## the reaction RuCp2* → Ru(Cp)* + (Cp)* on Ru(10-15) precovered with 8.9 CO per nm², 1.69 nm² cell
harmonic transition-state theory on RPBE//rev-vdW-DF2 results
remark: the saddle has no imaginary mode on a rigid slab; any barrier to entering the layer is left out; may be too fast, as any rise to the separated fragments isn't counted
log10(reaction probability per collision from the gas) at 300 °C, site blocking by the layer ignored: -40.7